r2SCAN+rVV10 predicts that C18H10CuN4O4 in P-1 has a 3d orbital population per Cu atom (occupied states) of 9.2, a centre of gravity of the occupied Cu 3d states with respect to the top of the valence band of -1.93 eV, a 2p orbital population per C atom (occupied states) of 2.5, a centre of gravity of the occupied C 2p states with respect to the top of the valence band of -5.37 eV, a 2p orbital population per O atom (occupied states) of 4.7 and a centre of gravity of the occupied O 2p states with respect to the top of the valence band of -3.23 eV.

r2SCAN gives Ti3V2Ga3 in P6_3/mcm a 3d orbital population per Ti atom (occupied states) of 2.8, a centroid of the occupied Ti 3d PDOS (EF = 0) of -1.20 eV, a 3d orbital population per V atom (occupied states) of 3.9, a centroid of the occupied V 3d PDOS (EF = 0) of -1.37 eV, a 4s orbital population per Ga atom (occupied states) of 1.2 and a centroid of the occupied Ga 4s PDOS (EF = 0) of -6.61 eV.

r2SCAN predicts that Yb8Tl3 in P-1 has a 6p orbital population per Tl atom (occupied states) of 2.4 and a centroid of the occupied Tl 6p PDOS (EF = 0) of -1.71 eV.

r2SCAN predicts that Ba2CuGa7 in P4mm has a 5p orbital population per Ba atom (occupied states) of 5.9, a centroid of the occupied Ba 5p PDOS (EF = 0) of -13.36 eV, a 3d orbital population per Cu atom (occupied states) of 9.7, a centroid of the occupied Cu 3d PDOS (EF = 0) of -3.02 eV, a 4s orbital population per Ga atom (occupied states) of 1.2 and a centroid of the occupied Ga 4s PDOS (EF = 0) of -6.03 eV.

r2SCAN predicts that La2Rh2Sn in P4/mbm has a 5d orbital population per La atom (occupied states) of 2.1, a centroid of the occupied La 5d PDOS (EF = 0) of -2.42 eV, a 4f orbital population per La atom (occupied states) of 0.2, a centroid of the occupied La 4f PDOS (EF = 0) of -1.68 eV, a 4d orbital population per Rh atom (occupied states) of 8.4 and a centroid of the occupied Rh 4d PDOS (EF = 0) of -2.16 eV.

r2SCAN predicts that VCr2Ru in F-43m has a 3d orbital population per V atom (occupied states) of 3.9, a centroid of the occupied V 3d PDOS (EF = 0) of -2.26 eV, a 3d orbital population per Cr atom (occupied states) of 5.0, a centroid of the occupied Cr 3d PDOS (EF = 0) of -2.50 eV, a 4d orbital population per Ru atom (occupied states) of 7.3 and a centroid of the occupied Ru 4d PDOS (EF = 0) of -3.38 eV.

r2SCAN gives Nb2RuTe4 in C2/m a 4d orbital population per Ru atom (occupied states) of 7.5, a centroid of the occupied Ru 4d PDOS (EF = 0) of -2.19 eV, a 4d orbital population per Nb atom (occupied states) of 4.4, a centroid of the occupied Nb 4d PDOS (EF = 0) of -2.31 eV, a 5s orbital population per Te atom (occupied states) of 1.7 and a centroid of the occupied Te 5s PDOS (EF = 0) of -11.98 eV.

r2SCAN+rVV10 gives TiGeSe6 in C2/m a 3d orbital population per Ti atom (occupied states) of 2.8, a centre of gravity of the occupied Ti 3d states with respect to the top of the valence band of -2.34 eV, a 4s orbital population per Ge atom (occupied states) of 1.6, a centre of gravity of the occupied Ge 4s states with respect to the top of the valence band of -8.02 eV, a 4p orbital population per Ge atom (occupied states) of 2.2 and a 4p orbital population per Se atom (occupied states) of 4.2.